DFT results

Formula & System & Method & Remark & Result \\
\hline
amorphous-like RuO₂ layer on Ru(0001) with 3.8 surface OH per nm² (modelling Ru's native oxide) & reaction [C6H5N]H* + Hf(NMe2)4 → [C6H5N]Hf(NMe2)3* + HNMe2 (Hf(NMe2)4 = tetrakis(dimethylamido)hafnium) at a full inhibitor layer of aniline (bound by aniline + OH* → C6H6N* + H2O; 3.8 per nm²), less one molecule per cell,, 1.57 nm² cell & optB88-vdW//r²SCAN+rVV10 & not checked against measurements; its electronic state is in doubt; one patch of a glass that a learned potential made & transition-state energy (relative to the separated reactants) -0.24 eV; activation barrier (from the adsorbed state) 1.04 eV; reaction energy (from the separated reactants to the adsorbed products) -1.42 eV; reaction energy (from the separated reactants to the separated products) -1.15 eV \\
amorphous InGaZnO₄ with a low mass density of 5.53 g cm⁻³ & O atom (bonded to 2 In, 1 Ga and 1 Zn; 3.03 Å from the defect) at an O vacancy holding one H (charge +1; as H on metal; the missing O was bonded to 1 In, 1 Ga and 1 Zn; nearest metals Ga at 1.7 Å, Zn at 2.0 Å, In at 2.3 Å, Ga at 2.8 Å and Ga at 3.3 Å) & r²SCAN & not checked against measurements; a learned potential made the glass; includes a lasting rearrangement of the glass; without the cell's charged background, about 0.2 eV higher per unit of positive charge; with the core hole its sign may differ & initial-state O 1s binding-energy shift (relative to its element's mean in the defect-free film) 0.43 eV; initial-state O 1s binding-energy shift (relative to the same atom without the defect) 0.15 eV \\